First-principles data

- RuCo3Rh (R3m): DFT-PBEsol volume 12 Å3/atom
- 2H-vanadium disulfide: PBEsol+SOC magnetization M 0.3 μ_B/atom
- Cr3Ge5Se2Te6 (Cm): DFT-PBEsol DOS near E_F (about ±0.4 eV) 0.333 states/eV per atom, near-E_F spin polarization 82.04 %, highest spin moment of any atom 3.620 μ_B
- NiPd5Si3 (I-4m2), -1% uniaxial strain along [100]: DFT-HSE06 volume 15 Å3/atom
- Be3Zn3S4Te2 (P3m1), +1.5% biaxial strain in the (0001) plane, other dimensions held: HLE17 computed E_g^dir 2.168 eV
- NiTa2Se6 (C2/m): rVV10 DOS near E_F (about ±0.2 eV) 0.198 states/eV per atom
- tantalum phosphide (I41md), -1.5% biaxial strain in the (100) plane: DFT-r2SCAN strain energy E_s 7.606 meV atom⁻¹, avg. in-plane stress (+ = tension) -5.347 GPa
- Ir4CuAuZn6 (P2/m): DFT-PBEsol volume 13 Å3/atom
- Ar (Fm-3m), at 2 GPa: PET-MAD-S 1.6+D3(BJ) (machine-learned potential) volume 29 Å3/atom
- CoNi3Si8 (Cmmm), +2.25% biaxial strain in the (010) plane: GFN1-xTB (tight binding) volume 15 Å3/atom
- Mg3Hg4STe6 (R3m): PET-OMAD-S (machine-learned potential) volume 32 Å3/atom
- C8H7Cl4N2O2 (P21/m), at 4.5 GPa: rVV10 (remark: without LO-TO splitting) maximum zone-center phonon frequency (no LO-TO splitting) 3438 cm⁻¹
- Mo2AlN (P63/mmc), on the lattice of Mo2CrN: vdW-DF-cx DOS near E_F (about ±0.2 eV) 0.884 states/eV per atom
- YSi3 (I4/mmm): DFT-PBEsol volume 17 Å3/atom
- Mg3Pb5S8 (R3m): DFT-PBEsol volume 29 Å3/atom
- Cs2TaBr6 (Fm-3m): DFT-HSE06 lowest ω_opt(Γ) (< 0 if imaginary) 32.56 cm⁻¹
- Ga2Si2O7 (C2/m): DFT-r2SCAN unit-cell parameter a 6.263 Å, length of lattice vector b 8.101 Å, c 4.669 Å, crystal density 4.459 g/cc, average nearest-neighbor distance ⟨d_NN⟩ 1.676 Å, lattice angle β of the conventional cell 104.7 °
- In2PAs (P3m1): GFN1-xTB (tight binding) volume 27 Å3/atom
- Cd2Zn3Te5 (I-4m2): PET-OMat-S (machine-learned potential) volume 32 Å3/atom
- Co3CuSn4 (P3m1): MS-B86bl (remark: doubtful: it includes the strain energy of another functional's geometry) formation energy 0.3 eV per atom
- YLuH2O2S2 (Pm): DFT-r2SCAN CBM effective mass 1.33 mₑ
- Mo4HfSiN2 (P-6m2): DFT-PBEsol volume 13 Å3/atom
- SrSbO3 (C2/m), on the lattice of SrBiO3: revM06 strong-absorption onset (α = 10 μm⁻¹) 4.617 eV, optical reflectance for 589 nm light 12.40 %, optical constant n at 589 nm 2.087, Im(ñ) at 589 nm 0.000, optical constant n at 193 nm 2.576, Im(ñ) at 193 nm 0.488
- La4PtSe3 (Cmmm), +0.5% uniaxial strain along [010]: v2-sregTM DOS near E_F (about ±0.2 eV) 0.674 states/eV per atom
- ZrPt2Ni (I4/mmm): DFT-PBEsol (remark: without LO-TO splitting) maximum zone-center phonon frequency (no LO-TO splitting) 204 cm⁻¹
- xenon tetrafluoride (I4/m), at 4 GPa: HSE06+D3 (remark: without LO-TO splitting) maximum zone-center phonon frequency (no LO-TO splitting) 579 cm⁻¹
- C7H8As2O2 (Cc): HSE06+D3 crystal density 2.188 g/cc, average nearest-neighbor distance ⟨d_NN⟩ 1.296 Å, unit-cell parameter a 10.31 Å, length of lattice vector b 13.34 Å, c 6.185 Å, lattice angle β of the conventional cell 102.1 °
- Y3Ni4As4 (Immm): DFT-HSE06 DOS near E_F (about ±0.4 eV) 0.327 states/eV per atom
- Ni7LiCu4 (Pmm2): rVV10 (remark: doubtful: it includes the strain energy of another functional's geometry) formation energy 0.0 eV per atom
- MgPtNiIn (F-43m), -1% uniaxial strain along [111]: DFT-HSE06 computed electronic band gap 0.0 eV
- BaLaP2O8 (P-3m1): GAM formation energy -2.5 eV per atom
- Cs2PdHg2Cl8 (C2/m): M06-SX (remark: doubtful) hole effective mass m_h* harmonically averaged over directions 4.567 mₑ